Computed values

1. gas-phase reaction TaCl4(OSiMe3) → TaCl4 + OSiMe3: ωB97M-V//PBE0-D3(BJ) (remark: not checked against measurements) bond dissociation enthalpy at 298 K 458.5 kJ mol⁻¹, reaction Gibbs free energy at 298 K and 1 bar 402 kJ mol⁻¹, reaction Gibbs free energy at 500 K and 1 bar 362 kJ mol⁻¹, reaction Gibbs free energy at 700 K and 1 bar 322 kJ mol⁻¹
2. gas-phase reaction AlMe2(CH2tBu) → AlMe2 + CH2tBu: ωB97M(2)//PBE0-D3(BJ) (remark: not checked against measurements) bond dissociation enthalpy at 298 K 336.8 kJ mol⁻¹
3. gas-phase reaction Si(iPr)(OMe)3 → Si(OMe)3 + iPr: r2SCAN-D4//PBE0-D3(BJ) bond dissociation enthalpy at 298 K 334.1 kJ mol⁻¹
4. gas-phase reaction MoCl5(NH3) → MoCl5 + NH3: ωB97M-V//PBE0-D3(BJ) (remark: this method missed its lab check) bond dissociation enthalpy at 298 K 103.8 kJ mol⁻¹, reaction Gibbs free energy at 298 K and 1 bar 59 kJ mol⁻¹, reaction Gibbs free energy at 500 K and 1 bar 28 kJ mol⁻¹, reaction Gibbs free energy at 700 K and 1 bar -4 kJ mol⁻¹
5. the gas-phase reaction MoO2Cl2(PH3) → MoO2Cl2 + PH3: CCSD(T)//PBE0-D3(BJ) bond dissociation enthalpy at 298 K 22.5 kJ mol⁻¹
6. the gas-phase reaction Pt(dmap)2 → Pt(dmap) + dmap, dmap: 1-dimethylamino-2-propoxo: CCSD(T)//PBE0-D3(BJ) (remark: not checked against measurements) bond dissociation enthalpy at 298 K 551.7 kJ mol⁻¹
7. gas-phase reaction VOCl3 → VOCl2 + Cl: ωB97M(2)//PBE0-D3(BJ) bond dissociation enthalpy at 298 K 349.0 kJ mol⁻¹
8. the gas-phase reaction Zr(NMe2)4(OMe2) → Zr(NMe2)4 + Me2O: PBE0-D3(BJ) (remark: not checked against measurements) bond dissociation enthalpy at 298 K 37.7 kJ mol⁻¹, reaction entropy at 298 K and 1 bar 176 J/(mol K)
9. the gas-phase reaction In(vinyl)Cl2 → InCl2 + vinyl: CCSD(T)//PBE0-D3(BJ) (remark: not checked against measurements) bond dissociation enthalpy at 298 K 292.9 kJ mol⁻¹
10. the gas-phase reaction Ga(SiH3)Cl2 → Ga(SiH3)Cl + Cl: ωB97M(2)//PBE0-D3(BJ) (remark: not checked against measurements) bond dissociation enthalpy at 298 K 419.9 kJ mol⁻¹
11. gas-phase reaction W(OEt)6 → W(OEt)5 + OEt: ωB97M(2)//PBE0-D3(BJ) (remark: not checked against measurements) bond dissociation enthalpy at 298 K 321.6 kJ mol⁻¹
12. gas-phase reaction In(allyl)Me2 → InMe2 + allyl: ωB97M-V//PBE0-D3(BJ) (remark: not checked against measurements) bond dissociation enthalpy at 298 K 205.3 kJ mol⁻¹, reaction Gibbs free energy at 298 K and 1 bar 158 kJ mol⁻¹, reaction Gibbs free energy at 500 K and 1 bar 123 kJ mol⁻¹, reaction Gibbs free energy at 700 K and 1 bar 89 kJ mol⁻¹